Computed values

hexagonal AgIn3 (#187) / DFT-r2SCAN / DOS near E_F (about ±0.2 eV) 0.418 states/eV per atom / Fermi velocity averaged over the Fermi surface 10.33 10⁵ m/s
monoclinic CO4Sn (#3) / SevenNet-0 (machine-learned potential) / B_0 70 GPa
monoclinic Al2InO6Sc (#14), +0.5% biaxial strain parallel to (001) / DFT-r2SCAN / E(ε) − E(0) 0.493 meV atom⁻¹ / mean in-plane stress σ_∥ (positive = tensile) 1.439 GPa
Co2PtNiSi4 (Pm) / PET-OMat-S (machine-learned potential) (remark: without LO-TO splitting) / maximum zone-center phonon frequency (no LO-TO splitting) 439 cm-1
rhombohedral Na2O6SnW (#148), -0.75% biaxial strain parallel to (0001) / DFT-PBEsol / calculated E_g (direct) 3.114 eV
trigonal C3Si2Ti (#156) / DFT-PBE / calculated E_g (direct) 1.204 eV
hexagonal S2Se2SnW (#187) / PBE+D3(BJ) / atomic volume 20.8 Å³ per atom
RuGe (Pm-3m), +1.2% uniaxial strain along [001] / PET-OMat-S (machine-learned potential) / softest optical mode frequency at q = 0 (negative if unstable) 152.7 cm-1